Simulation summary

formula	symmetry	system	theory	remark	result
magnesium cyanamide	R$\bar{3}$m	-	r2SCAN meta-GGA	-	atomic volume 10.8 Å3/atom
PdPt$_8$	I4/mmm	(301) facet	r2SCAN meta-GGA	-	work function φ 5.66 eV
SrBiSe$_2$F	P4/nmm	-	HSE06 hybrid DFT	-	computed E$_g$^dir 1.00 eV
BaAg$_2$SiTe$_4$	I222	-	r²SCAN+rVV10	-	magnetization M 0.00 μB/atom
ZnBeSi$_2$N$_4$	Pc	-	HSE06 hybrid DFT	-	computed E$_g$^dir 6.13 eV
CaPdGe$_2$	Cmcm	(100) facet	r2SCAN meta-GGA	-	surface energy γ 0.92 J/m^2
Si2BP	I-42d	-	strained cells' levels (r²SCAN, without spin-orbit coupling)	-	deformation potential constant for holes 3.1 eV
Th2Cu7Al3	P2/m	-	r2SCAN meta-GGA	-	room-temperature resistivity 24.8 micro-ohm cm
CaIrB	Pnma	-	r2SCAN meta-GGA	-	rms Fermi velocity 4.63 10⁵ m/s; Drude plasma frequency for E ∥ a 2.52 eV; unscreened plasma frequency along b 5.55 eV; plasma frequency along the c axis 1.53 eV
Ba3SrMg4F16	Cm	-	r2SCAN meta-GGA	-	κ$_L$ along a at 300 K (BTE, r2SCAN) 1.14 W/(m K); component of the lattice thermal conductivity tensor along b at 300 K (DFT-r2SCAN, BTE) 1.34 W/(m K); lattice contribution to the c-axis thermal conductivity at 300 K from Boltzmann transport theory at the r2SCAN level 1.31 W/(m K); phonon mean free path at 50% cumulative lattice thermal conductivity at 300 K (BTE, r2SCAN) 7.6 nm; direction-averaged phonon thermal conductivity of the isotopically pure crystal at 300 K from the Boltzmann transport equation with r2SCAN 1.23 W/(m K); Γ$_{4ph}$/Γ$_{total}$ of heat-carrying phonons at 300 K (r2SCAN, BTE) 19.0 %
Sn$_4$Sb$_3$	R$\bar{3}$m	-	Eliashberg theory (on r²SCAN's linear response, with PBEsol's spin-orbit correction)	-	electron–phonon coupling constant times mean square phonon energy (r2SCAN, including any spin–orbit correction) 56 meV²; ω$_{log}$ (r2SCAN, with any SOC correction) 9.3 meV
RbCaIBr$_2$	P4mm	-	r²SCAN+rVV10	-	crystal density 3.48 g cm⁻³; E$_{hull}$ (compound itself excluded from the hull) 46 meV per atom; atomisation energy per atom 3.53 eV/atom
Sc$_3$PtAl$_3$Si$_2$	P$\bar{6}$2m	-	r2SCAN meta-GGA	-	crystal density 5.04 g cm⁻³; E$_{hull}$ (compound itself excluded from the hull) -41 meV per atom; atomisation energy per atom 5.14 eV/atom; total DOS at the Fermi energy 0.41 per eV per atom
ordered Mg$_{0.25}$Hg$_{0.25}$Zn$_{0.5}$Se	I$\bar{4}$2m	-	r²SCAN+rVV10	-	κ$_L$ along a at 300 K (BTE, r2SCAN) 2.58 W/(m K); component of the lattice thermal conductivity tensor along b at 300 K (DFT-r2SCAN, BTE) 2.58 W/(m K); lattice contribution to the c-axis thermal conductivity at 300 K from Boltzmann transport theory at the r2SCAN level 1.97 W/(m K); phonon mean free path at 50% cumulative lattice thermal conductivity at 300 K (BTE, r2SCAN) 18.6 nm; direction-averaged phonon thermal conductivity of the isotopically pure crystal at 300 K from the Boltzmann transport equation with r2SCAN 2.43 W/(m K); Γ$_{4ph}$/Γ$_{total}$ of heat-carrying phonons at 300 K (r2SCAN, BTE) 26.4 %
IrPdB	Fdd2	(010) facet	r2SCAN meta-GGA	-	surface energy γ 2.00 J/m^2
Hf3P	P42/n	-	r²SCAN, from the optical spectrum	-	Drude plasma energy ħω_p 1.73 eV
TiTaSe	P4/nmm	-	G₀W₀@r²SCAN	-	G0W0 electron lifetime at 2 eV 4.6 fs; G0W0 electron inelastic scattering length at 2 eV 1.3 nm; G0W0 electron inelastic scattering length at 5 eV 0.4 nm; G0W0 quasiparticle lifetime of holes 2 eV below the Fermi level 3.7 fs; inelastic mean free path (IMFP) of 2 eV holes from G₀W₀ 1.2 nm
Zr$_3$AlC$_2$ MAX phase	P6$_3$/mmc	-	r²SCAN+rVV10	-	ratio of the second-largest to the largest principal plasma energy 1; solar absorptivity of a planar surface 50 %; visible light transmission (VLT) at 10 nm film thickness 29 %; plasmonic quality factor −ε$_1$/ε$_2$ at 633 nm 0.00; power reflection coefficient at 633 nm 45 %; absolute reflectance anisotropy between polarizations at 633 nm 12 points
LiSnI$_3$	Cmc2$_1$	(010) facet	r2SCAN meta-GGA	-	surface energy γ 0.02 J/m^2
InGe$_2$SbTe$_5$	P3m1	-	r²SCAN+rVV10	-	atomic volume 29.7 Å3/atom
Sc5Te3	P63/mcm	-	r²SCAN+rVV10	the magnetic order is undecided	magnetization M 0.00 μB/atom
MgZnS2	Pna21	temperature: 300, grain: 20	Boltzmann equation in the hybrid HSE06	-	average κ$_L$ at 300 K (HSE06, BTE) 12.69 W/(m K); lowest directional lattice thermal conductivity at 300 K from the Boltzmann transport equation with HSE06 12.10 W/(m K); lattice thermal conductivity anisotropy ratio κ$_{max}$/κ$_{min}$ at 300 K (BTE, HSE06) 1.10; mean relative phonon linewidth at 300 K (BTE, HSE06) 1.02 %; relative coherence contribution to the lattice thermal conductivity at 300 K (BTE, HSE06) 1.34 %; κ$_l$,avg (HSE06, T = 300 K, grain size 20 nm) 2.89 W/(m K)
pyrochlore Er$_2$V$_2$O$_7$	-	-	r2SCAN meta-GGA	-	volume-normalized absorption cross-section of a small spherical particle in water, averaged over λ = 400–700 nm 3.8 μm² per μm³
cubic BaZrO3	Pm-3m	-	DD-r²SCANH with spin-orbit coupling	-	difference between the lowest direct and fundamental band gaps (E$_{dir}$ − E$_g$) in DD-r2SCANH 0.23 eV